Calculated properties

Formula & Symmetry & System & Method & Remark & Result \\
\hline
Hf3Rh6Zn2Ga & Immm & at 15 GPa & optB88-vdW & - & V/N 14.5 Å^3/atom \\
ferroelectric orthorhombic hafnium(IV) oxide & - & -3% strain along [010], no Poisson relaxation & DFT (r2SCAN) & - & average distance from each atom to its closest neighbor 2.031 Å; shortest Hf nearest-neighbour distance 2.000 Å; maximum distance from Hf to its first-shell neighbors 2.195 Å \\
Rb₂PoI₆ & I4/m, #87 & - & hybrid DFT (HSE06) & - & volumetric mass density 4.453 g/cm^3; average distance from each atom to its closest neighbor 3.189 Å; a 8.279 Å; cell length c 12.42 Å; avg. 1NN shell distance (I site) 2.997 Å \\
In3Al2AsSb4 & R3m & at 1 GPa & DFT (PBEsol) & - & V/N 30.4 Å^3/atom \\
BaSnN₂ & P4/nmm, #129 & - & r2SCAN+rVV10 & - & enthalpy of formation -0.45 eV per atom \\
MgRuAl & Pmmm & - & DFT (PBEsol) & - & V/N 18.1 Å^3/atom \\
Rb₂TiBr₄I₂ & C2/m, #12 & - & DFT (r2SCAN) & without LO-TO splitting & ω_max(Γ) 259 cm^-1 \\
Hf₂GaN & P6₃/mmc, #194 & - & MS1 & - & enthalpy of formation -1.15 eV per atom \\
BaSr₂CaS₄ & P2/m, #10 & - & SG4 & - & hole effective mass mh* harmonically averaged over directions 0.519 m₀ \\
Ir₂AgZn₃ & Cmmm, #65 & - & SOGGA & - & enthalpy of formation -0.14 eV per atom \\
Zr₂Ti₃VO₂ & Imm2, #44 & ε_[010] = -2.4%, uniaxial & DFT (r2SCAN) & - & maximum distance from Zr to its first-shell neighbors 2.323 Å; average transverse strain 0.534 % \\
InAl₃AsP₃ & R3m, #160 & - & hybrid DFT (HSE06) & doubtful: it includes the strain energy of another functional's geometry & enthalpy of formation -0.59 eV per atom \\
ScZr₂Al & P4/mmm, #123 & - & DFT (r2SCAN) & - & volumetric mass density 4.889 g/cm^3; average distance from each atom to its closest neighbor 3.013 Å; a 3.112 Å; cell length c 8.923 Å; ⟨dNN⟩ (Sc site, 12-fold coordination) 3.234 Å \\
VTa₂N₃ & R32, #155 & - & DFT (PBEsol) & - & C33 874.4 GPa; C44 251.9 GPa; Voigt-Reuss-Hill Poisson ratio ν_VRH 0.218; isotropic aggregate VP 7.379 km/s; polycrystalline shear wave velocity 4.433 km/s; elastic-constant Debye temperature TD 678.8 K \\
LaCoPt₂Al₂ & Cccm, #66 & - & DFT (PBEsol) & - & elastic-constant Debye temperature TD 349.3 K \\
YBiCu₂O₄ & P3̄m1, #164 & superlattice with 1/1 periodicity & MS2 & doubtful: it includes the strain energy of another functional's geometry & enthalpy of formation -1.56 eV per atom \\
Al₂B₄N₃P₃ & C222, #21 & ε_[100] = +3%, uniaxial & DFT (PBEsol) & - & V/N 10.3 Å^3/atom \\
TaW₂MoP₄ & Pmm2, #25 & - & rev-vdW-DF2 & - & DOS within ~0.2 eV of EF 0.449 states/eV per atom \\
ZrAuGe₂ & P4/nmm, #129 & - & DFT (r2SCAN) & - & calculated energy band gap 0.00 eV \\
ScGaAl₂N₄ & Cmmm, #65 & - & DFT-LDA & - & enthalpy of formation -1.42 eV per atom \\
Sc₂SiGeO₇ & Cm, #8 & - & DFT (r2SCAN) & - & total (electronic + ionic) dielectric constant 10.7 \\
W₂Re & Cmmm, #65 & - & hybrid DFT (HSE06) & - & V/N 15.4 Å^3/atom \\
NbAl & P6̄m2, #187 & - & DFT (r2SCAN) & - & DOS within ~0.2 eV of EF 0.591 states/eV per atom; mean Fermi velocity ⟨vF⟩ 5.249 10⁵ m/s; Voigt–Reuss–Hill shear modulus 63.97 GPa; polycrystalline Young's modulus (Hill) 167.7 GPa; C11 216.1 GPa; C12 146.6 GPa \\
CsCu₂F₃ & Immm, #71 & - & DFT (PBEsol) & - & lowest zone-centre optic mode frequency (negative when imaginary) -50.21 cm^-1 \\
RhCu & Amm2, #38 & - & DFT (r2SCAN) & - & e-ph coupling constant 0.313; electronic mean free path ℓ at room temperature 3.691 nm \\
MgYPdAg & F-43m & - & hybrid DFT (HSE06) & - & DOS within ~0.2 eV of EF 0.526 states/eV per atom; mean Fermi velocity ⟨vF⟩ 7.581 10⁵ m/s \\
CsRbCaCl₄ & I4mm, #107 & - & PET-MAD-S 1.6 (machine-learned potential) & - & enthalpy of formation -2.51 eV per atom \\
V₃B₄ & Immm, #71 & ε_[100] = +2%, uniaxial & DFT (PBEsol) & - & lowest zone-centre optic mode frequency (negative when imaginary) 250.2 cm^-1 \\
SrZn₂CdGa & I4mm, #107 & - & PET-MAD-S 1.6 (machine-learned potential) & - & Voigt–Reuss–Hill shear modulus 22.67 GPa; polycrystalline Young's modulus (Hill) 59.34 GPa; C11 96.83 GPa; C12 15.10 GPa; C13 42.50 GPa; C33 71.12 GPa \\
TiNbVBi & I4/mmm, #139 & -1% (100) biaxial strain & PET-OMAD-S (machine-learned potential) & - & V/N 17.7 Å^3/atom \\
Al2B3As3Sb2 & Imm2 & at 16 GPa & DFT (PBEsol) & - & V/N 16.3 Å^3/atom \\
Sn₂PbSi & P6̄m2, #187 & ε_[0001] = -3%, uniaxial & HSEsol & - & E(ε) − E(0) 8.794 meV per atom; uniaxial stress (+ tensile, − compressive) -3.025 GPa \\